Computed values

- YBiMg2O6 (space group R3, no. 146): r²SCAN max. thickness-shear k² 2.0 %, largest thin-film piezoelectric coefficient e_31,f 0.60 C/m2, maximum energy harvesting figure of merit 3.2 GPa
- CaWON2 (space group P1, no. 1): r²SCAN max. thickness-shear k² 32.1 %, largest thin-film piezoelectric coefficient e_31,f 4.05 C/m2, maximum energy harvesting figure of merit 30.2 GPa
- MgAl2TeSe3 (space group P1, no. 1): r2SCAN+rVV10 and r2SCAN max. thickness-shear k² 2.0 %, largest thin-film piezoelectric coefficient e_31,f 0.24 C/m2, maximum energy harvesting figure of merit 0.83 GPa
- Ba3As4 (space group Fdd2, no. 43): r2SCAN+rVV10 and r2SCAN max. thickness-shear k² 0.2 %, largest thin-film piezoelectric coefficient e_31,f 0.06 C/m2, maximum energy harvesting figure of merit 0.02 GPa